Computed values

In2LiRu [Fm-3m] ((110) in-plane biaxial strain of +3%) was studied in DFT (PBE), where its density of states within about 0.2 eV of the Fermi energy equals 0.548 states/eV per atom, its Fermi velocity averaged over the Fermi surface equals 5.921 10⁵ m/s, its strain energy equals 17.41 meV/atom and its mean biaxial stress (tension positive) equals 4.858 GPa.